Q: What does rev-vdW-DF2//r2SCAN+rVV10 give for tetrakis(dimethylamido)hafnium adsorbed on a full inhibitor layer of butyltrihydroxysilane (bound by Si(nBu)(OH)3 + OH* → SiC4H11O3* + H2O; 4.2 per nm²), less one molecule per cell, on a-HfO$_2$ with an OH site density of 6.7 sites/nm² (1.19 nm² of surface per supercell) (remark: not checked against measurements; one patch of a glass that a learned potential made; the reference layer relaxed to a lower form)?
A: The molecular adsorption energy (negative if bound) is -0.88 eV.

Q: What does optB88-vdW//r2SCAN+rVV10 give for HfCl4 adsorbed on Cu(100), with half a layer of Cl in fourfold hollows (c(2×2)) (1.01 nm² cell) (remark: not checked against measurements)?
A: The molecular adsorption energy (negative if bound) is -0.53 eV.

Q: What does rev-vdW-DF2//r2SCAN+rVV10 give for MoCl5 adsorbed on a full inhibitor layer of aniline (bound by aniline → C6H6N* + ½ H2; 3.3 per nm²) on bare Ru(10-10) surface (0.92 nm² of surface per supercell) (remark: not checked against measurements; its electronic state is in doubt; r2SCAN+rVV10's magnetism here may be an artefact; the adsorbed precursor is ionized, so this holds only at about one per cell)?
A: The molecular adsorption energy (negative if bound) is -1.67 eV.

Task: estimate the HSE06-D3(BJ)//r2SCAN+rVV10 result for MoCl5 adsorbed on a full inhibitor layer of trimethoxy(phenyl)silane (bound by SiPh(OMe)3 + H* → SiC8H11O2* + CH4O; 1.8 per nm²), less one molecule per cell, on a-Al$_2$O$_3$ with an OH site density of 7.2 sites/nm² (1.11 nm² of surface per supercell) (remark: not checked against measurements; one patch of a glass that a learned potential made; the slab has a lower form).
Answer: molecular adsorption energy (negative if bound) -1.80 eV

Q: What does optB88-vdW//r2SCAN+rVV10 give for H2O adsorbed on a full inhibitor layer of trimethoxy(propyl)silane (bound by Si(nPr)(OMe)3 + H* → SiC5H13O2* + CH4O; 1.8 per nm²) on TiN(111) surface with a full O monolayer at bulk-continuation N sites, one in three O present as O-H (1.62 nm² of surface per supercell) (remark: r2SCAN+rVV10 missed its lab check on layers' densities and losses)?
A: The molecular adsorption energy (negative if bound) is -0.71 eV.

Task: estimate the r2SCAN+rVV10 result for bis(tert-butylimido)bis(dimethylamido)molybdenum adsorbed on a full inhibitor layer of butanethiol (bound by BuSH → C4H9S* + ½ H2; 6.1 per nm²), less one molecule per cell, on bare W(110) surface (1.48 nm² of surface per supercell) (remark: not checked against measurements; the reference layer relaxed to a lower form).
Answer: molecular adsorption energy (negative if bound) -0.76 eV

Q: What does rev-vdW-DF2//r2SCAN+rVV10 give for tricarbonyl(trimethylenemethane)ruthenium adsorbed on a full inhibitor layer of benzoic acid (bound by PhCOOH + OH* → C7H5O2* + H2O; 3.4 per nm²) on a-SiO$_2$ with an OH site density of 4.1 sites/nm² (1.45 nm² of surface per supercell) (remark: not checked against measurements; one patch of a glass that a learned potential made; the slab has a lower form)?
A: The molecular adsorption energy (negative if bound) is -0.50 eV.

Q: What does r2SCAN+rVV10 give for (1,3-cyclohexadiene)(methylcyclopentadienyl)iridium adsorbed on amorphous Si$_3$N$_4$, surface groups: 4.3 NH$_2$/nm² + 4.3 NH/nm² (1.16 nm² of surface per supercell) (remark: not checked against measurements; one patch of a glass that a learned potential made; the slab has a lower form)?
A: The molecular adsorption energy (negative if bound) is -0.94 eV.

Task: estimate the r2SCAN+rVV10 result for tetrakis(dimethylamido)hafnium adsorbed on a full inhibitor layer of butanethiol (bound by BuSH + OH* → C4H9S* + H2O; 5.8 per nm²), less one molecule per cell, on hydroxylated hexagonal La2O3(0001), with 10.0 OH per nm² (1.20 nm² cell) (remark: not checked against measurements; the slab has a lower form; the surface has many forms, and lower ones may exist).
Answer: molecular adsorption energy (negative if bound) -0.74 eV

Q: What does optB88-vdW//r2SCAN+rVV10 give for tris(acetylacetonato)ruthenium adsorbed on disordered RuO$_2$ on Ru(0001) with an OH density of 3.8 nm⁻² (ruthenium native-oxide model) (1.57 nm² of surface per supercell) (remark: not checked against measurements; its electronic state is in doubt; one patch of a glass that a learned potential made)?
A: The molecular adsorption energy (negative if bound) is -1.79 eV.